We ran DFT-PBEsol on Mo1 O6 Sr2 W1 in C2/m, #12 and found that its ρ is 7.362 g/cc, its cell parameter a is 9.702 Å, its length of lattice vector b is 5.599 Å, its length of lattice vector c is 5.607 Å, its β (conventional cell) is 125.3 degrees and its average distance between Mo and its 6 nearest neighbours is 1.998 Å.
When As2 Ga1 In3 P1 Sb1 in C2, #5 is calculated with DFT-r2SCAN, the ρ is 5.357 g/cc, the average distance from each atom to its closest neighbor is 2.569 Å, the cell parameter a is 8.562 Å, the length of lattice vector b is 24.25 Å, the length of lattice vector c is 6.052 Å and the β (conventional cell) is 135.0 degrees.
We ran DFT-r2SCAN on Na2Li4W3O12 in P-1 and found that its ρ is 4.312 g/cc, its average distance from each atom to its closest neighbor is 1.851 Å, its cell parameter a is 9.098 Å, its length of lattice vector b is 9.135 Å, its length of lattice vector c is 9.311 Å and its average distance between Li and its 4 nearest neighbours is 1.985 Å.
When Ta5W3 in Im-3m is calculated with DFT-r2SCAN, the ρ is 17.69 g/cc, the average distance from each atom to its closest neighbor is 2.810 Å, the cell parameter a is 6.490 Å, the average distance between W and its 8 nearest neighbours is 2.810 Å and the average distance between Ta and its 8 nearest neighbours is 2.810 Å.
When Ag1 Bi1 Cu1 F8 in Cm, #8 is calculated with rev-vdW-DF2, the ρ is 5.403 g/cc, the average distance from each atom to its closest neighbor is 1.970 Å, the cell parameter a is 9.341 Å, the length of lattice vector b is 7.131 Å, the length of lattice vector c is 4.962 Å and the β (conventional cell) is 98.08 degrees.
When Hf3 Se4 Te2 in Pm, #6 is calculated with r2SCAN+D3(BJ), the ρ is 7.455 g/cc, the average distance from each atom to its closest neighbor is 2.708 Å, the cell parameter a is 6.601 Å, the length of lattice vector b is 3.814 Å, the length of lattice vector c is 19.66 Å and the β (conventional cell) is 95.12 degrees.
We ran DFT-PBEsol on Si4CSnGe2 in Cm and found that its ρ is 4.175 g/cc, its average distance from each atom to its closest neighbor is 2.202 Å, its cell parameter a is 12.83 Å, its length of lattice vector b is 3.756 Å, its length of lattice vector c is 6.514 Å and its β (conventional cell) is 100.3 degrees.
We ran DFT-HSE06 on zircon-type scandium arsenate and found that its ρ is 4.385 g/cc, its average distance from each atom to its closest neighbor is 1.764 Å, its cell parameter a is 6.742 Å, its length of lattice vector c is 6.128 Å and its average distance between As and its 4 nearest neighbours is 1.686 Å. In experiments on ScAsO4 (I41/amd), a = 6.72, c = 6.112 Å (zircon type).
When Cl4 Lu3 O4 Yb1 in Pm, #6 is calculated with rev-vdW-DF2, the ρ is 6.853 g/cc, the average distance from each atom to its closest neighbor is 2.387 Å, the cell parameter a is 6.413 Å, the length of lattice vector b is 3.702 Å, the length of lattice vector c is 9.470 Å and the β (conventional cell) is 103.1 degrees.
When C5 Si3 Ta1 Ti1 in Cm, #8 is calculated with DFT-r2SCAN, the ρ is 5.324 g/cc, the average distance from each atom to its closest neighbor is 1.919 Å, the cell parameter a is 10.49 Å, the length of lattice vector b is 3.183 Å, the length of lattice vector c is 7.994 Å and the β (conventional cell) is 119.3 degrees.
When K1 S1 Se3 Si1 Y1 in P2$_{1}$, #4 is calculated with DFT-HSE06, the ρ is 3.653 g/cc, the average distance from each atom to its closest neighbor is 2.457 Å, the cell parameter a is 6.620 Å, the length of lattice vector b is 6.796 Å, the length of lattice vector c is 8.990 Å and the β (conventional cell) is 107.1 degrees.
When Cl8 K2 O2 Os1 Ru1 in P-1, #2 is calculated with r2SCAN+D3(BJ), the ρ is 3.684 g/cc, the average distance from each atom to its closest neighbor is 2.306 Å, the cell parameter a is 6.331 Å, the length of lattice vector b is 7.425 Å, the length of lattice vector c is 8.050 Å and the average distance between Os and its 2 nearest neighbours is 1.794 Å.
When Al2 C6 Mo2 Nb1 Ta3 in Pm, #6 is calculated with DFT-r2SCAN, the ρ is 9.732 g/cc, the average distance from each atom to its closest neighbor is 2.129 Å, the cell parameter a is 5.372 Å, the length of lattice vector b is 3.101 Å, the length of lattice vector c is 9.930 Å and the β (conventional cell) is 100.4 degrees.
We ran DFT-r2SCAN on Fe1 Os1 P2 in Pmc2$_{1}$, #26 and found that its ρ is 10.30 g/cc, its average distance from each atom to its closest neighbor is 2.198 Å, its cell parameter a is 3.096 Å, its length of lattice vector b is 6.003 Å, its length of lattice vector c is 5.343 Å and its average distance between Os and its 6 nearest neighbours is 2.442 Å.
We ran DFT-HSE06 on K2 Li1 Na1 O4 Pb1 in Cm, #8 and found that its ρ is 4.601 g/cc, its average distance from each atom to its closest neighbor is 2.183 Å, its cell parameter a is 13.12 Å, its length of lattice vector b is 3.443 Å, its length of lattice vector c is 6.581 Å and its β (conventional cell) is 112.9 degrees.
When Ga5 In1 Sr2 Zn2 in C2, #5 is calculated with DFT-r2SCAN, the ρ is 5.973 g/cc, the average distance from each atom to its closest neighbor is 2.718 Å, the cell parameter a is 6.232 Å, the length of lattice vector b is 11.04 Å, the length of lattice vector c is 6.217 Å and the β (conventional cell) is 90.13 degrees.
When YAgPb2S4 in P2/m is calculated with DFT-r2SCAN, the ρ is 6.410 g/cc, the average distance from each atom to its closest neighbor is 2.822 Å, the cell parameter a is 6.964 Å, the length of lattice vector b is 4.065 Å, the length of lattice vector c is 7.165 Å and the β (conventional cell) is 109.2 degrees.
When H4 Mg4 P1 Ra4 Sb3 in P3m1, #156 is calculated with DFT-HSE06, the ρ is 5.598 g/cc, the average distance from each atom to its closest neighbor is 2.332 Å, the cell parameter a is 9.422 Å, the length of lattice vector c is 5.409 Å, the average distance between P and its 3 nearest neighbours is 2.583 Å and the average distance between Sb and its 3 nearest neighbours is 2.831 Å.
We ran DFT-r2SCAN on B2 Pd3 in R-3c, #167 and found that its ρ is 9.506 g/cc, its average distance from each atom to its closest neighbor is 2.128 Å, its cell parameter a is 5.668 Å, its length of lattice vector c is 12.84 Å and its average distance between Pd and its 4 nearest neighbours is 2.180 Å.
When Ge2 S5 Se1 Te1 in Cm, #8 is calculated with r2SCAN+rVV10, the ρ is 4.290 g/cc, the average distance from each atom to its closest neighbor is 2.447 Å, the cell parameter a is 15.58 Å, the length of lattice vector b is 3.564 Å, the length of lattice vector c is 7.369 Å and the β (conventional cell) is 104.3 degrees.
When Be2 Cd3 Hg5 S2 Te8 in Pm, #6 is calculated with DFT-r2SCAN, the ρ is 6.588 g/cc, the average distance from each atom to its closest neighbor is 2.634 Å, the cell parameter a is 7.645 Å, the length of lattice vector b is 4.428 Å, the length of lattice vector c is 18.36 Å and the β (conventional cell) is 97.86 degrees.
When Cu4 Nb3 Ti4 W1 in I4mm, #107 is calculated with DFT-r2SCAN, the ρ is 8.263 g/cc, the average distance from each atom to its closest neighbor is 2.666 Å, the cell parameter a is 4.518 Å, the length of lattice vector c is 17.89 Å, the average distance between W and its 14 nearest neighbours is 2.941 Å and the average distance between Nb and its 14 nearest neighbours is 2.951 Å.
We ran DFT-HSE06 on BaSrAg4Sn2S4Se4 in P2 and found that its ρ is 5.245 g/cc, its average distance from each atom to its closest neighbor is 2.566 Å, its cell parameter a is 7.016 Å, its length of lattice vector b is 7.378 Å, its length of lattice vector c is 8.183 Å and its β (conventional cell) is 90.06 degrees.
When Br2 Cl4 Cs2 Nb1 in I4/mmm, #139 is calculated with DFT-r2SCAN, the ρ is 3.748 g/cc, the average distance from each atom to its closest neighbor is 2.745 Å, the cell parameter a is 7.501 Å, the length of lattice vector c is 10.40 Å and the average distance between Cs and its 12 nearest neighbours is 3.731 Å.
When K2 O6 Os1 Ru1 in R-3m, #166 is calculated with DFT-r2SCAN (remark: doubtful), the ρ is 6.513 g/cc, the average distance from each atom to its closest neighbor is 2.097 Å, the cell parameter a is 5.517 Å, the length of lattice vector c is 27.02 Å and the average distance between Os and its 6 nearest neighbours is 1.942 Å.
When Bi5 S9 Sb1 in Cm, #8 is calculated with r2SCAN+D3(BJ), the ρ is 6.229 g/cc, the average distance from each atom to its closest neighbor is 2.736 Å, the cell parameter a is 20.77 Å, the length of lattice vector b is 3.989 Å, the length of lattice vector c is 9.647 Å and the β (conventional cell) is 103.9 degrees.
When Ag2 O4 Sn1 Zn1 in Pc, #7 is calculated with DFT-HSE06, the ρ is 6.277 g/cc, the average distance from each atom to its closest neighbor is 2.053 Å, the cell parameter a is 5.691 Å, the length of lattice vector b is 5.880 Å, the length of lattice vector c is 9.285 Å and the β (conventional cell) is 127.8 degrees.
When ZrClBr2 in Cmcm is calculated with r2SCAN+D3(BJ), the ρ is 4.044 g/cc, the average distance from each atom to its closest neighbor is 2.620 Å, the cell parameter a is 11.81 Å, the length of lattice vector b is 6.493 Å, the length of lattice vector c is 6.138 Å and the average distance between Cl and its 2 nearest neighbours is 2.545 Å.
We ran DFT-r2SCAN on Cd4 Mg2 S2 Se1 Te3 in C2, #5 and found that its ρ is 5.842 g/cc, its average distance from each atom to its closest neighbor is 2.731 Å, its cell parameter a is 7.032 Å, its length of lattice vector b is 12.44 Å, its length of lattice vector c is 7.044 Å and its β (conventional cell) is 109.1 degrees.
We ran DFT-PBEsol on Ca1 Cl8 Sr1 Zn2 in I-4, #82 and found that its ρ is 3.172 g/cc, its average distance from each atom to its closest neighbor is 2.376 Å, its cell parameter a is 6.361 Å, its length of lattice vector c is 14.03 Å, its average distance between Sr and its 8 nearest neighbours is 2.966 Å and its average distance between Ca and its 8 nearest neighbours is 2.884 Å.
When Nb1 O10 V1 W2 in C2, #5 is calculated with DFT-r2SCAN, the ρ is 6.643 g/cc, the average distance from each atom to its closest neighbor is 1.869 Å, the cell parameter a is 8.392 Å, the length of lattice vector b is 6.103 Å, the length of lattice vector c is 7.353 Å and the β (conventional cell) is 116.9 degrees.
We ran DFT-HSE06 on Mo1 Os1 Te4 W1 in P-1, #2 and found that its ρ is 9.081 g/cc, its average distance from each atom to its closest neighbor is 2.667 Å, its cell parameter a is 7.063 Å, its length of lattice vector b is 7.103 Å, its length of lattice vector c is 7.203 Å and its average distance between Mo and its 9 nearest neighbours is 2.736 Å.